Computed values

zinc-blende ZnS in F-43m, vacancy of S, in its lowest form at each charge by DFT-HSE06 (remark: not checked against measurements) -> trap level E$_t$ − E$_v$ (2+/0) 1.81 eV, pressure coefficient of the energy separation from the VBM up to the (+2/0) level -125 meV/GPa, shift per unit pressure of the (+2/0) trap depth measured from the conduction band edge, E$_C$ − E$_T$ 188 meV/GPa
an adatom of Ti on free-standing monolayer GeS (puckered) by r²SCAN+rVV10+SOC (remark: the same atoms are lower as another defect; such values missed their lab check) -> trap level E$_t$ − E$_v$ (0/−) 2.05 eV, trap depth E$_c$ − E$_t$ (0/−) -0.10 eV, charge-state transition energy E(0/-1) on the absolute vacuum scale -3.28 eV
zinc-blende GaAs in F-43m, B on Ga's site next to interstitial H, in its lowest form at each charge by DFT-HSE06 -> trap level E$_t$ − E$_v$ (0/−) 0.57 eV, pressure coefficient of the energy separation from the VBM up to the (0/-1) level -38 meV/GPa, shift per unit pressure of the (0/-1) trap depth measured from the conduction band edge, E$_C$ − E$_T$ 156 meV/GPa
zirconium(IV) oxide in Pca2$_1$, #29, Ru dopant on a Zr site by r²SCAN with HSE06 band edges (remark: not converged with the cell's size; less sure for a partly filled d or f shell; a charge may not be stable; the carriers may be the host's own; the host's gap may be too narrow) -> trap level E$_t$ − E$_v$ (4+/3+) 0.27 eV, trap depth E$_c$ − E$_t$ (4+/3+) 5.23 eV